First-principles data

With WC, we obtain for a lithium atom occupying a zinc lattice site in YRh₂Zn₃ (P6/mmm) (substitution level 1/18) (remark: doubtful: it includes the strain energy of another functional's geometry) a substitution energy E_sub of 0.54 eV.
Calculations on a (101)-oriented surface of Lu₂Au₂Sn (P4₂/mnm) (t_film = 10.5 Å) with DFT-HSE06 (remark: doubtful: it includes the strain energy of another functional's geometry) yield a surface energy σ of 1.08 J m⁻².